First-principles data

According to r²SCAN, NaCaAlSi2O7 (Cmm2, #35) has an electron density of states mass of 0.48 m_e, an effective density of conduction states at 300 K of 8.3e+18 per cm³, a distance to the next conduction band of 1.77 eV, a hole mass of 6.2 m_e, a hole density of states mass of 9.1 m_e and an effective density of valence states at 300 K of 6.9e+20 per cm³.
According to r2SCAN+rVV10, Ba2Ti3Se8 (C2/m, #12) has an electron density of states mass of 2.5 m_e, an effective density of conduction states at 300 K of 9.9e+19 per cm³, a distance to the next conduction band of 0.28 eV, a hole mass of 0.58 m_e, a hole density of states mass of 1.6 m_e and an effective density of valence states at 300 K of 5e+19 per cm³.
According to r2SCAN+U+rVV10, CsTiI3 (C2/c, #15) has an electron density of states mass of 4.7 m_e, an effective density of conduction states at 300 K of 2.6e+20 per cm³, a distance to the next conduction band of its spin of 0.00 eV, a hole mass of 5.1 m_e, a hole density of states mass of 7.7 m_e and an effective density of valence states at 300 K of 5.3e+20 per cm³.
According to r2SCAN+rVV10, C14H11N5 (P-1, #2) has an electron density of states mass of 8.0 m_e, an effective density of conduction states at 300 K of 5.7e+20 per cm³, a distance to the next conduction band of 0.09 eV, a hole mass of 5.0 m_e, a hole density of states mass of 5.5 m_e and an effective density of valence states at 300 K of 3.3e+20 per cm³.
At the r2SCAN+rVV10 level, Rb2OsI2Br4 (Fmmm) shows an electron density of states mass of 4.6 m_e, an effective density of conduction states at 300 K of 2.5e+20 per cm³, a distance to the next conduction band of its spin of 0.03 eV, a hole mass of 1.9 m_e, a hole density of states mass of 3.0 m_e and an effective density of valence states at 300 K of 1.3e+20 per cm³.
According to r2SCAN+rVV10, C24H30Cd2N2O10 (P-1, #2) has an electron density of states mass of 6.2 m_e, an effective density of conduction states at 300 K of 3.8e+20 per cm³, a distance to the next conduction band of 0.00 eV, a hole mass of 13 m_e, a hole density of states mass of 7.1 m_e and an effective density of valence states at 300 K of 4.7e+20 per cm³.
At the r2SCAN+rVV10 level, Na3NdAc2Te6 (C2/m) shows an electron density of states mass of 1.0 m_e, an effective density of conduction states at 300 K of 2.7e+19 per cm³, a distance to the next conduction band of 0.33 eV, a hole mass of 0.94 m_e, a hole density of states mass of 2.2 m_e and an effective density of valence states at 300 K of 8.4e+19 per cm³.
At the r²SCAN level, GdCuW2O8 (P-1, #2) shows an electron density of states mass of 5.5 m_e, an effective density of conduction states at 300 K of 3.2e+20 per cm³, a distance to the next conduction band of its spin of 0.26 eV, a distance to the conduction bottom of the other spin of 0.01 eV, a hole mass of 15 m_e and a hole density of states mass of 13 m_e.
According to r²SCAN, FrCuF3 (P4/mbm, #127) has an electron density of states mass of 4.3 m_e, an effective density of conduction states at 300 K of 2.3e+20 per cm³, a distance to the next conduction band of its spin of 0.04 eV, a hole mass of 5.5 m_e, a hole density of states mass of 4.9 m_e and an effective density of valence states at 300 K of 2.7e+20 per cm³.
At the r2SCAN+U+rVV10 level, (H3O)2LiTiF6 (C2/m, #12) shows an electron density of states mass of 12 m_e, an effective density of conduction states at 300 K of 1.1e+21 per cm³, a distance to the next conduction band of its spin of 0.10 eV, a distance to the conduction bottom of the other spin of 0.70 eV, a hole density of states mass of 21 m_e and an effective density of valence states at 300 K of 2.4e+21 per cm³.
According to r2SCAN+rVV10, C14H8AuFeN7 (C2/m) has an electron density of states mass of 8.2 m_e, an effective density of conduction states at 300 K of 5.9e+20 per cm³, a distance to the next conduction band of 0.02 eV, a hole mass of 3.5 m_e, a hole density of states mass of 3.1 m_e and an effective density of valence states at 300 K of 1.4e+20 per cm³.
At the r2SCAN+U+rVV10 level, K2CoBr5 (I4mm) shows an electron density of states mass of 2.1 m_e, an effective density of conduction states at 300 K of 7.7e+19 per cm³, a distance to the next conduction band of its spin of 3.79 eV, a distance to the conduction bottom of the other spin of 2.02 eV, a hole mass of 0.51 m_e and a hole density of states mass of 1.7 m_e.